Simulation summary

Formula & Case & Functional & Remark & Stable charge state q at E$_F$ = E$_V$ (Al$_{0.25}$Ga$_{0.75}$N) [e] & Charge state with the lowest formation energy for E$_F$ at the CBM of Al$_{0.25}$Ga$_{0.75}$N [e] \\
\hline
N on O's site near the interface of SiO2 on the polar faces of Al0.25Ga0.75N & 1.1 Å into the amorphous SiO2 from interface 1, the metal face, (0001), of Al0.25Ga0.75N against SiO2, at a site bonded to 1 Al + 1 Si & r²SCAN & one site in one model; shallow levels aren't counted & 2 & -1 \\
an N dangling bond (backed by two Si) with Se in place of the N near the interface of Si3N4 on the polar faces of Al0.25Ga0.75N & 1.8 Å into the amorphous Si3N4 from interface 2, the N face, (000-1), of Al0.25Ga0.75N against Si3N4 & r²SCAN & one site in one model; shallow levels aren't counted & 2 & 0.00 \\